Calculated properties

compound; space group; case; functional; result; expt.
GeS2; No. 137; -; HSE06@PBE; computed E_gap 2.15 eV; GeS2 (phase not stated): band gap = 3.4 eV
Sn3Si3C2Ge4; Pmm2; As substituting for Ge (site 4 of 4), 25% As; LAK; density of states N(E) averaged over approximately E_F ± 0.4 eV 0.259 states/eV per atom; -
ordered GaTe0.25Se0.5S0.25; No. 156; neutral S-site vacancy (site 1 of 2), relative to the pure elements, supercell of 48 atoms; PET-OMAD-S+D3(BJ) (machine-learned potential); defect formation energy 3.50 eV; -
PtRuGeSi; No. 4; -; GGA-PBE; volume 14.4 Å³/atom; -
Ti2HfN3 (001) surface; No. 71; 13.7 Å thick layer; GGA-PBEsol; work function 3.32 eV; -
ordered Ti0.75Zr0.25O2; No. 111; -; MACE-MPA-0 (machine-learned potential); volume 10.7 Å³/atom; -
In2Al2SiO8; C2/m; -; GGA-PBE; "ρ 4.978 g cm⁻³; average nearest-neighbor distance ⟨d_NN⟩ 1.884 angstrom; a 12.67 angstrom; b-axis lattice constant 3.003 angstrom; c-axis lattice parameter 9.711 angstrom; angle between the a and c axes of the conventional cell 127.5 degrees"; -
ZrSiO4; I-4m2; (100) surface, 5.6 Å film; RPBE; electron affinity 2.43 eV; -